Computed values

Crystal	Space group	System	Theory	Remark	Result
initially bare Si(111), with adatoms and rest atoms (2×2), after adsorbing 1.3 Br per nm²	-	removal of one surface atom as SiBr(g), 1.53 nm² cell	RPBE//r²SCAN+rVV10	not checked against measurements; an upper bound	E<sub>rem</sub>, lowest value among the sites found, any ligands sourced from the surface 4.78 eV
substrate-free Hf<sub>0.5</sub>Zr<sub>0.5</sub>O<sub>2</sub> film 6 cation layers thick, cut parallel to the (111) plane of the monoclinic P21/c crystal	-	Hf and Zr in alternate planes, bare, 2 La on Hf sites and 1 O vacancy per 49 Å² cell, dopants in the outermost cation layer	LDA on r²SCAN+rVV10 geometries	not checked against measurements	energy to incorporate lanthanum from hexagonal La<sub>2</sub>O<sub>3</sub> while expelling monoclinic HfO<sub>2</sub> -0.801 eV per La; doping-induced change in the vacuum level difference (dopant-side surface minus opposite surface) -0.58 eV
CoSi2	Fm-3m	interstitial He, most stable site, He next to 8 Si and 6 Co, He taken from He gas	RPBE on rescaled r²SCAN geometries	not checked against measurements	E<sub>sol</sub> (no ZPE) 2.07 eV; ZPE-corrected solution energy (ZPE from r2SCAN) 2.20 eV
reaction TeCl(NiPr<sub>2</sub>)(g) + e⁻ → TeCl(g) + NiPr<sub>2</sub>⁻(g)	-	-	r²SCAN-D4//ωB97X-D3(BJ)	not checked against measurements	thermochemical reaction threshold ΔE(0 K) 1.15 eV